First-principles data

1. indium zinc oxide (amorphous, 1 In per 5 Zn), Zn atom (with a share of the trapped electrons; neighbours O at 2.00, 2.03 and 2.06 Å; nearest metal Zn at 2.53 Å; 1.88 Å from the defect) at an O vacancy holding one H (charge -1; as H on metal; the missing O was bonded to 4 Zn; nearest metals Zn at 1.7 Å, Zn at 1.8 Å, Zn at 1.9 Å, Zn at 2.1 Å and Zn at 3.2 Å): LAK ΔSCF on r²SCAN geometries (remark: not checked against measurements; a learned potential made the glass; it may ionize in a larger cell; metals trap two of the electrons, and in HSE06 such forms are almost never as stable as charge +1; without the cell's charged background, about 0.2 eV higher per unit of positive charge) Zn 2p binding energy relative to the average for zinc in the defect-free film -0.32 eV